antipolar orthorhombic (Pbca) ZrO₂ doped with 6.25 cat.% Ce, εxx = εyy = -2% referred to the polar phase's (111) plane, this phase's own lowest-energy orientation, one SQS realization, Zr₃₀Ce₂O₆₄ | r2SCAN meta-GGA (remark: not checked against measurements) | shortest lattice parameter of the pseudocubic cell: 5.047 angstrom | middle pseudocubic lattice parameter: 5.087 angstrom | longest pseudocubic lattice parameter: 5.249 angstrom